MACE-MPA-0 (machine-learned potential) run on Sc2Pt5Zn (space group Pbam) finished: frequency of the lowest Γ-point optical mode (negative values denote imaginary frequencies) = 49.06 cm⁻¹
PBEsol run on Al₆CuNiPt₂ (space group Cm, #8) finished: frequency of the lowest Γ-point optical mode (negative values denote imaginary frequencies) = 103.0 cm⁻¹
PET-OMat-S (machine-learned potential) run on ordered Cd₀.₈Hg₀.₂Se (space group I-4m2, #119) finished: frequency of the lowest Γ-point optical mode (negative values denote imaginary frequencies) = 23.94 cm⁻¹
PET-OMAD-S (machine-learned potential) run on PdRhSe3 (space group R-3) finished: frequency of the lowest Γ-point optical mode (negative values denote imaginary frequencies) = 98.65 cm⁻¹